Computed values

Formula & Symmetry & Case & Method & Average nearest-neighbor distance ⟨dNN⟩ [Å] & Film thickness (nucleus to nucleus) [Å] & Shortest nearest-neighbor distance [Å] \\
\hline
NiRuGe2 & Pmn21, orthorhombic & (010) surface plane, film 5.6 angstroms in thickness & DFT (r2SCAN) & 2.392 & 4.548 & 2.388 \\